DFT results

BaYTi2O6 (P4/mmm) by r2SCAN meta-GGA -> E_form -3.4 eV atom⁻¹
MgHg2Zn3Te6 (P3m1), -2.4% biaxial strain in the (10-10) plane by r2SCAN meta-GGA -> directional harmonic mean hole mass ⟨1/mh*⟩⁻¹ 0.231 m0, elastic strain energy 8.935 meV/atom, half-trace of the in-plane stress tensor (compression negative) -1.877 GPa
Bi2 Cu3 K1 Rb2 (#166) by SOGGA -> theoretical E_gap 1.1 eV
Au6 Sn5 (#15) by HSE06 hybrid DFT -> theoretical E_gap 0.0 eV
CsCdGaP2 (C2/m) by HSE06 hybrid DFT -> theoretical E_gap 1.1 eV
Cd2 Mg2 S3 Se1 (#160) by PET-OMat-S (machine-learned potential) -> elastic modulus C44 15.10 GPa, Poisson's ratio (Voigt–Reuss–Hill average) 0.346, speed of sound (longitudinal, polycrystalline) 4.511 km/s, isotropic aggregate VS 2.188 km/s, Debye temperature (elastic) 248.8 K
C34H42N6NiS4 (#2), P = 1.5 GPa by HSE06+D3(BJ) (remark: doubtful: the cell isn't fully relaxed) -> theoretical direct gap Eg,dir 1.357 eV
HfCu2Zn (P4/mmm) by MACE-MPA-0 (machine-learned potential) -> bulk elastic modulus 90 GPa
TiZn2Al5 (C2/m), +1% biaxial strain in the (010) plane by HSE06 hybrid DFT -> theoretical E_gap 0.0 eV
C2 Pt1 Tb1 (#38) by r2SCAN meta-GGA -> volume 14 Å3/atom
LuCuBi2 (P4/nmm) by r2SCAN+SOC -> E_form -0.3 eV atom⁻¹
Ca1 Ir1 Pd1 (#74) by DFT (PBEsol) -> theoretical E_gap 0.0 eV
PtAu2Ag4 (Cmmm) by r2SCAN meta-GGA -> E_form 0.0 eV atom⁻¹
Co4 Ir1 Ta1 (#216), ε_biax = +1.5% in the (001) plane by HISS -> mean density of states in a window of roughly ±0.2 eV centred on EF 0.454 states/eV per atom, spin polarization near the Fermi level -33.27 %, maximum atom-resolved spin moment 2.041 μ_B
VMoCo8 (P4/m) by SevenNet-0 (machine-learned potential) -> bulk elastic modulus 229 GPa
Ca1 Cd1 O1 S1 (#186), +0.5% uniaxial strain parallel to [0001] by DFT (PBEsol) -> volume 19 Å3/atom
Co2Ga2Se5 (P-3m1), at 3 GPa by rVV10 -> volume 20 Å3/atom
Al1 Cu1 V1 (#129) by DFT (PBEsol) -> mean density of states in a window of roughly ±0.2 eV centred on EF 0.542 states/eV per atom
Au6 Mg1 Pt1 (#139) by MACE-MPA-0 (machine-learned potential) -> E_form -0.2 eV atom⁻¹
Be2 Hg3 Se4 Te1 (#44) by HISS+SOC -> theoretical direct gap Eg,dir 0.884 eV
VGe2 (vanadium digermanide) (#139) by DFT-LDA -> theoretical E_gap 0.0 eV
Al1 Re2 V3 (#123), using the V3Ta2Al cell parameters by r2SCAN+rVV10 -> net magnetic moment μ 0.3 Bohr magnetons per atom
C6H3I3 (#19), P = 6 GPa by r2SCAN+D3(BJ) -> lowest q = 0 optical phonon frequency ν_opt (minus sign if imaginary) 37.34 1/cm
C10H8N6 (#4) by r2SCAN+D3(BJ) (remark: doubtful) -> me* 4.70 m0